First-principles data

With RPBE on r²SCAN+rVV10 geometries, we obtain for an orthorhombic (Pca2_1) Hf<sub>0.5</sub>Zr<sub>0.5</sub>O<sub>2</sub>(001) ferroelectric capacitor with Ti-terminated TiN(111) electrodes at zero bias (8 cation planes thick, ordered alloy, rock-salt TiN strained to fit the film, abrupt single-domain model, polarization counted from cubic fluorite, with 1/6 O added for each outermost cation at its top interface) (remark: not checked against measurements; sensitive to spin; such voltages were far off in lab checks, mostly with the wrong sign) a V<sub>bi</sub> at D = 0 (top electron barrier minus bottom) of 0.12 V.
Calculations on a wurtzite Al<sub>0.67</sub>Sc<sub>0.33</sub>N(0001) film sandwiched between two Al(111) electrodes under short-circuit boundary conditions (8 cation planes thick, ordered alloy with zigzag chains of the rarer cation, fcc Al strained to fit the film, abrupt single-domain model, with 1/3 N removed for each outermost cation at its top interface) with PBEsol on r²SCAN+rVV10 geometries (remark: not checked against measurements; an electrode reconstructed; such voltages were far off in lab checks, mostly with the wrong sign) yield a V<sub>bi</sub> at D = 0 (top electron barrier minus bottom) of -0.32 V.
Calculations on a T-phase (P4mm) PbTiO<sub>3</sub> (001) layer between two grounded V (001) contacts (16 cation planes thick, ending in TiO2 below and PbO above, bcc V strained to fit the film, abrupt single-domain model) with RPBE on r²SCAN+rVV10 geometries (remark: not checked against measurements; the electrode is strained by up to 7.9%; carriers spilled into the film in r2SCAN+rVV10, so barriers and fields reflect a pinned band edge, not the interface; sensitive to the k-mesh; such voltages were far off in lab checks, mostly with the wrong sign) yield a V<sub>bi</sub> at D = 0 (top electron barrier minus bottom) of 0.20 V.
With LDA on r²SCAN+rVV10 geometries, we obtain for a T-phase (P4mm) PbTiO<sub>3</sub> (001) layer between two grounded Pt (001) contacts (17 cation planes thick, ending in PbO, fcc Pt strained to fit the film, single domain, with Ba in place of all the outermost cations at its top interface) (remark: not checked against measurements; carriers spilled into the film in r2SCAN+rVV10, so barriers and fields reflect a pinned band edge, not the interface; an interface reacted; such voltages were far off in lab checks, mostly with the wrong sign) a V<sub>bi</sub> at D = 0 (top electron barrier minus bottom) of -0.38 V.
Calculations on a T-phase (P4mm) KNbO<sub>3</sub> (001) layer between two grounded Al (001) contacts (16 cation planes thick, ending in NbO2 below and KO above, fcc Al strained to fit the film, abrupt single-domain model) with r²SCAN+rVV10 (remark: not checked against measurements; an electrode reconstructed; sensitive to the k-mesh; carriers spilled into the film in r2SCAN+rVV10, so barriers and fields reflect a pinned band edge, not the interface; such voltages were far off in lab checks, mostly with the wrong sign) yield a V<sub>bi</sub> at D = 0 (top electron barrier minus bottom) of 0.25 V.
Calculations on a shorted capacitor of polar (Pca21) Hf0.5Zr0.5O2 (001) between Mo(110) electrodes (8 cation planes thick, ordered alloy, bcc Mo strained to fit the film, abrupt single-domain model, polarization counted from cubic fluorite, with 1/2 N added for each outermost cation at its top interface) with LDA on r²SCAN+rVV10 geometries (remark: not checked against measurements; such voltages were far off in lab checks, mostly with the wrong sign) yield a V<sub>bi</sub> at D = 0 (top electron barrier minus bottom) of -0.02 V.
Calculations on an orthorhombic (Pca2_1) Hf<sub>0.5</sub>Zr<sub>0.5</sub>O<sub>2</sub>(001) ferroelectric capacitor with W(110) electrodes at zero bias (8 cation planes thick, ordered alloy, bcc W strained to fit the film, abrupt single-domain model, polarization counted from cubic fluorite, with 1 O removed for each outermost cation at its top interface) with PBEsol on r²SCAN+rVV10 geometries (remark: not checked against measurements; such voltages were far off in lab checks, mostly with the wrong sign) yield a V<sub>bi</sub> at D = 0 (top electron barrier minus bottom) of -0.60 V.
Calculations on a metal–ferroelectric–metal stack (P4mm PbTiO<sub>3</sub> (001) film, IrAl (001) electrodes with Ir termination, short-circuited) (16 cation planes thick, ending in TiO2 below and PbO above, CsCl-type IrAl strained to fit the film, abrupt single-domain model) with TASK on r²SCAN+rVV10 geometries (remark: not checked against measurements; the electrode is strained by up to 8.3%; carriers spilled into the film in r2SCAN+rVV10, so barriers and fields reflect a pinned band edge, not the interface; such voltages were far off in lab checks, mostly with the wrong sign) yield a V<sub>bi</sub> at D = 0 (top electron barrier minus bottom) of 0.54 V.